Computed values

Formula & Space group & System & Functional & Result \\
\hline
diamond cubic Si & Fd-3m & Al on Si's site next to S on Si's site, charge 0, spin 1/2, about Cs symmetry, nucleus: Si with 4 Si at 2.35 to 2.36 Å, 5.78 Å from the atom with the most spin & PBEsol on HSE06 geometries & net spin on the atom (in its Voronoi cell) 0.013 electrons \\
F-capped α-cristobalite SiO$_2$ (101) facet (4.9 F per nm²) further modified by swapping out single O atoms for 2 F each at a density of 2.5 swaps per nm² & - & 1.63 nm² slab cell & rev-vdW-DF2//r2SCAN+rVV10 & shift of the vacuum level from the unmodified surface (against the potential deep in the slab) 0.08 eV \\